First-principles data

crystal, space group, method, vibrational free energy at 50 K [meV/atom], vibrational free energy at 100 K [meV/atom], vibrational free energy at 200 K [meV/atom], vibrational free energy at 298 K [meV/atom], vibrational free energy at 600 K [meV/atom], vibrational free energy at 1000 K [meV/atom]
monoclinic vanadyl hydroxide, #15, r²SCAN+U+rVV10, 155, 155, 150, 141, 87, -30